Computed values

formula; space group; method; result
ZrGaAl2; No. 139; DFT-LDA; volume per atom 16.8 Å³/atom
RbCsO; F-43m; DFT (PBEsol); "lowest zone-center optical phonon frequency (negative if imaginary) 100.1 cm^-1; ε∞ (isotropic average) 4.056; onset of the high-absorption region (α ≥ 10/μm) 2.741 eV; reflectance at 589 nm 17.08 %; refractive index at a wavelength of 589 nm 2.409; extinction coefficient at 589 nm 0.006"
Cs2AgCuTe2; No. 38; r2SCAN meta-GGA; max. Γ phonon freq. (computed cell) 171.2 cm^-1
LaScP2; No. 166; DFT-LDA; density of states within about 0.2 eV of the Fermi energy 0.142 states/eV per atom